Computed values

chlorinated monoclinic HfO₂(-111) slab with a terminal Cl density of 2.3 nm⁻² and a bridging Cl density of 6.9 nm⁻², reaction Cl* + Hf(MeCp)2Me(OMe) → Me* + Hf(MeCp)2Cl(OMe) (Hf(MeCp)2Me(OMe) = methoxo(methyl)bis(methylcyclopentadienyl)hafnium), 1.31 nm² of surface per supercell by rev-vdW-DF2//r2SCAN+rVV10 (remark: not checked against measurements; includes the strain of a crowded layer) => adsorbed-product state energy with respect to the isolated reactants -0.45 eV, ΔE_rxn (separated reactants → separated products) 0.12 eV, energy cost of desorbing the volatile by-product 0.58 eV